| Crystal | Symmetry | System | Theory | Remark | Result |
|---|---|---|---|---|---|
| amorphous In-Ga-Zn oxide (In:Ga:Zn = 3:1:1) | - | O atom (neighbours Ga at 1.85 Å (which has 3 O), In at 2.26 Å (6 O), In at 2.35 Å (6 O), In at 2.51 Å (7 O); 3.23 Å from the defect) at an O vacancy (charge +1; the missing O was bonded to 3 In and 1 Ga; nearest metals In at 1.9 Å, Ga at 2.0 Å, In at 2.7 Å, In at 2.7 Å and In at 3.6 Å) | r2SCAN meta-GGA | not checked against measurements; a learned potential made the glass; this form is never the stable one in HSE06 | ¹⁷O isotropic hyperfine coupling constant -24.4 MHz; ¹⁷O HFC tensor principal value of least magnitude -15.9 MHz; intermediate-magnitude principal value of the ¹⁷O hyperfine tensor -16.2 MHz; ¹⁷O hyperfine coupling Azz (largest-magnitude principal value) -40.9 MHz |
| gaseous Sn(OtBu)2⁻ | - | doublet, anion of: bis(tert-butoxo)tin | ωB97X-D3(BJ) | - | shortest center-to-ligand Sn-O distance 2.065 Å; maximum centre-to-ligand Sn–O distance 2.096 Å; θ_O-Sn-O 95 degrees |
| amorphous In-Ga-Zn-O (In:Ga:Zn = 1:2:1) | - | Zn atom (bonded to 4 O; 2.35 Å from the defect) at interstitial H (charge +1; as a hydroxyl; nearest metals Zn at 2.4 Å, Ga at 2.4 Å, In at 2.4 Å, Ga at 2.8 Å and In at 2.8 Å) | r2SCAN meta-GGA | not checked against measurements; a learned potential made the glass; without the cell's charged background, about 0.2 eV higher per unit of positive charge; with the core hole its sign may differ | initial-state Zn 1s binding energy relative to the average for zinc in the defect-free film 0.03 eV; initial-state Zn 1s core-level binding energy shift relative to the same atom in the defect-free structure 0.03 eV |
| the gas-phase dissociation WO(OMe)2⁺ → WO(OMe)⁺ + OCH3 | - | - | ωB97M-V//ωB97X-D3(BJ) | not checked against measurements; a ground state's spin is unsure | 0 K dissociation energy 5.33 eV |
| the gas-phase reaction TeMe(SH) → TeMe + SH | - | - | ωB97M(2)//PBE0-D3(BJ) | not checked against measurements; spin-orbit coupling is treated only roughly | bond dissociation energy at 298 K (as an enthalpy) 220.9 kJ/mol |
| aqueous half-reaction [TiO(H2O)5]²⁺ + H⁺ + e⁻ ⇌ [Ti(OH)(H2O)5]²⁺ | - | - | ωB97M-V/SMD//B3LYP-D4 with no outer waters | this method missed its lab check; the method's mean absolute error on like measurements is 0.49 V | standard redox potential (vs. SHE) 0.37 V |
| amorphous InGaZnO4 (cooled at 270 K/ps) | - | O atom (neighbours Zn at 1.91 Å (which has 3 O), Zn at 1.93 Å (4 O), Zn at 2.07 Å (4 O), In at 2.24 Å (5 O); 2.67 Å from the defect) at an O vacancy (charge +1; the missing O was bonded to 2 In, 1 Ga and 1 Zn; nearest metals Ga at 1.9 Å, Zn at 2.0 Å, In at 2.2 Å, In at 2.3 Å and In at 3.7 Å) | r2SCAN meta-GGA | not checked against measurements; a learned potential made the glass; it may ionize in a larger cell; this form is never the stable one in HSE06 | ¹⁷O isotropic hyperfine coupling constant -62.6 MHz; ¹⁷O HFC tensor principal value of least magnitude -57.7 MHz; intermediate-magnitude principal value of the ¹⁷O hyperfine tensor -58.1 MHz; ¹⁷O hyperfine coupling Azz (largest-magnitude principal value) -72.1 MHz |
| imidazole adsorbed on bare monoclinic WO3(001) | - | coverage 0.92 per nm², intact | ωB97M-V//r2SCAN+rVV10 | - | adsorption energy (negative if bound) -1.69 eV |
| clean W(110) surface | - | reaction HfCp(NMe2)3 → C11H22HfN3* + H* (by C-H scission; HfCp(NMe2)3 = (cyclopentadienyl)tris(dimethylamido)hafnium) at a full inhibitor layer of (dimethylamino)trimethylsilane (bound by SiMe3(NMe2) → SiC5H14N* + ½ H2; 2.0 per nm²), cell footprint 1.48 nm², gas pressure set to 10 Pa | transition-state theory on r2SCAN+rVV10 | not checked against measurements; the inhibitors move aside, over an unknown barrier; with estimated vibrations | Ea(from adsorbed state, 250 °C) in the Arrhenius rate law 1.03 eV; log₁₀ of the Arrhenius prefactor for the surface reaction starting from the adsorbed state, in s⁻¹, at 250 °C 8.2; base-10 logarithm of the unimolecular rate constant from the adsorbed state in s⁻¹ at 250 °C -1.7; common logarithm of the rate coefficient for the reverse process (per second) at 250 °C 3.3; decadic logarithm of the reaction probability per incident molecule at 250 °C -15.3 |
| gaseous BBr3 | - | 10 Pa diluted in 100 Pa N2 | unimolecular rate theory on CCSD(T)//PBE0-D3(BJ) | the same calculation in ωB97M-V missed its lab check on main-group rates | log10 of an upper bound on the total one-step unimolecular decomposition rate in s⁻¹ at 100 °C -43.2; log10 of an upper bound on the total one-step unimolecular decomposition rate in s⁻¹ at 200 °C -31.4; log10 of an upper bound on the total one-step unimolecular decomposition rate in s⁻¹ at 300 °C -23.8; log10 of an upper bound on the total one-step unimolecular decomposition rate in s⁻¹ at 400 °C -18.5 |
| benzotriazole adsorbed on bare Si(100), with buckled dimers (p(2×2)) | - | intact molecule, surface coverage 0.85 nm^-2 | r2SCAN+rVV10 in VASP | this method missed its lab check | adsorption energy (negative if bound) -2.25 eV |
| polar orthorhombic (Pca21) ZrO2 | - | (101) film at -2% biaxial strain, single domain, axis 1 the long one and 3 along the polarization as counted from fluorite | r2SCAN+rVV10 | not checked against measurements | piezoelectric coefficient e33 -2.02 C/m²; piezoelectric coefficient e31 -1.48 C/m²; piezoelectric coefficient e32 -2.36 C/m²; piezoelectric coefficient e15 -0.24 C/m²; piezoelectric coefficient e24 0.70 C/m² |
| amorphous In-Ga-Zn oxide (In:Ga:Zn = 2:1:1) | - | O atom (bonded to 1 Ga and 2 Zn; 3.26 Å from the defect) at interstitial H (charge +1; as a hydroxyl; nearest metals Zn at 2.5 Å, In at 2.7 Å, In at 2.8 Å, In at 3.2 Å and In at 3.2 Å) | LAK on r2SCAN geometries | such values missed their lab check; a learned potential made the glass | C_Q(¹⁷O) 4.95 MHz |
| zinc-blende GeSi | F-43m | B on Ge's site, ordered model, charge -1, no free-carrier scattering | PBEsol (partly with r2SCAN force constants) + T-matrix and Boltzmann transport | the same calculation in r2SCAN missed its lab check on dopants that give free carriers; the real, disordered material conducts heat much less well | κL at 300 K with 1 × 10¹⁷ defects/cm³ 109 W m⁻¹ K⁻¹; κL at 300 K with 1 × 10¹⁸ defects/cm³ 108 W m⁻¹ K⁻¹; κph (T = 300 K, n_def = 1 × 10¹⁹ cm⁻³) 100 W m⁻¹ K⁻¹; κL at 300 K with 1 × 10²⁰ defects/cm³ 66.8 W m⁻¹ K⁻¹; lattice thermal conductivity at 300 K for a defect concentration of 1 × 10²¹ cm⁻³ 27.4 W m⁻¹ K⁻¹ |
| HfCl4 adsorbed on bare θ-TaN(0001), ending in Ta | - | coverage 1.12 per nm², intact | RPA@PBEsol//r2SCAN+rVV10 | not checked against measurements; partly dissociated, with a bond stretched by over 18%; the surface is metastable, as it has a lower form; at best metastable, as a reacted form is lower in r2SCAN+rVV10 | adsorption energy (negative if bound) -3.23 eV |
| amorphous gallium zinc oxide with an atomic Ga:Zn ratio of 2:1 | - | Ga atom (neighbours O at 1.91, 1.91, 1.95, 2.00 and 2.08 Å; nearest metal Zn at 2.89 Å; 4.31 Å from the defect) at an O vacancy (charge +1; the missing O was bonded to 2 Ga and 1 Zn; nearest metals Ga at 1.7 Å, Ga at 1.8 Å, Zn at 2.2 Å, Zn at 3.0 Å and Ga at 3.0 Å) | r2SCAN meta-GGA | not checked against measurements; a learned potential made the glass; this method's Ga and In couplings were 30 to 70% too small in two measured radicals; the isotropic part lacks core polarization; this form is never the stable one in HSE06 | ⁶⁹Ga isotropic hyperfine coupling constant 100 MHz; principal hyperfine parameter Aii(⁶⁹Ga), smallest by absolute value 96.0 MHz; principal ⁶⁹Ga HFCC (middle in magnitude) 96.0 MHz; largest-magnitude principal value of the ⁶⁹Ga hyperfine tensor 107 MHz |
| TiCl4 on an otherwise clean Rh(111) surface | - | intact molecule, surface coverage 1.01 nm^-2 | r2SCAN+rVV10 | this method missed its lab check | adsorption energy (negative if bound) -3.01 eV |
| amorphous In-Ga-Zn-O (In:Ga:Zn = 2:3:1) | - | In atom (bonded to 6 O; 2.12 Å from the defect) at an O vacancy (charge +2; the missing O was bonded to 1 In and 2 Ga; nearest metals In at 2.1 Å, Ga at 2.3 Å, Ga at 2.5 Å, Ga at 2.6 Å and Ga at 3.5 Å) | r2SCAN meta-GGA | such values missed their lab check, which had only other elements; a learned potential made the glass | ¹¹⁵In quadrupolar coupling constant C_Q 350 MHz; quadrupolar asymmetry 0.05 |
| a Si dangling bond (backed by three N) near the interface of Si3N4 on the polar faces of GaN | - | 1.0 Å into the amorphous Si3N4 from interface 2, the N face, (000-1), of GaN against Si3N4, total charge 0, reaction: Si-H + H′2 → Si-H′ + HH′ | HISS + transition-state theory with a kT/h prefactor | one path at one site in one model; not checked against measurements | log10(kf/s⁻¹) with zero-point energy correction at 125 °C -11.9; log10(kf/s⁻¹) with zero-point energy correction at 400 °C -1.5; log10 of the ZPE-corrected reverse rate constant in s⁻¹ at 125 °C -20.9; log10 of the ZPE-corrected reverse rate constant in s⁻¹ at 400 °C -6.8 |
| a single Co adatom at an A step (with a square microfacet) of Al(111) | - | - | transition-state theory on r2SCAN+rVV10 | this method missed its lab check on barriers; the adatom is metastable, as it's lower once it enters or rearranges the surface | terrace diffusion hop rate per path at 25 °C 1.9e+10 s⁻¹; terrace diffusion hop rate per path at 100 °C 5.3e+10 s⁻¹ |
| gas-phase reaction InH2(OEt) → InH + EtOH | - | - | PBE0-D3(BJ) | not checked against measurements | enthalpy of reaction at 298 K 38.7 kJ/mol; entropy of reaction at 298 K and 1 bar 126 J/(mol K) |
| isolated Si⁰–Sb⁰ atom pair | - | lowest-lying state found, central collision (b = 0), energy in the centre-of-mass frame | scalar-relativistic CCSD(T) | not checked against measurements | minimum interatomic separation R_min in a collision at 1 eV 1.822 Å; minimum interatomic separation R_min in a collision at 3 eV 1.739 Å; minimum interatomic separation R_min in a collision at 10 eV 1.570 Å; minimum interatomic separation R_min in a collision at 30 eV 1.334 Å; minimum interatomic separation R_min in a collision at 100 eV 1.036 Å; minimum interatomic separation R_min in a collision at 300 eV 0.796 Å |
| silanol-terminated SiO2(101) in the α-cristobalite structure, αOH = 4.9 OH/nm² (single silanols only) | - | reaction O-H* + SiHCl3 → O-SiHCl2* + HCl (first ligand exchange), 1.63 nm² simulation cell | transition-state theory on ωB97M-V//r2SCAN+rVV10 with a CCSD(T) cluster correction | r2SCAN+rVV10 missed its lab check on barriers | log rate (base 10, s⁻¹ per free site) with the gas at 1 Torr as the initial state, at 100 °C -5.7; log rate (base 10, s⁻¹ per free site) with the gas at 1 Torr as the initial state, at 200 °C -4.4; log rate (base 10, s⁻¹ per free site) with the gas at 1 Torr as the initial state, at 300 °C -3.5; log rate (base 10, s⁻¹ per free site) with the gas at 1 Torr as the initial state, at 400 °C -2.9; log10 of the rate constant in s⁻¹ from the adsorbed state at 100 °C 0.1; log10 of the rate constant in s⁻¹ from the adsorbed state at 200 °C 2.4 |
| 2H-WSe2 | P63/mmc | O on Se's site, 2H polytype, at the measured lattice, charge 0, C3v symmetry | r2SCAN meta-GGA | - | average O–W bond length over 3 bonds to the defect O 2.070 Å; net spin magnetic moment 0 μB |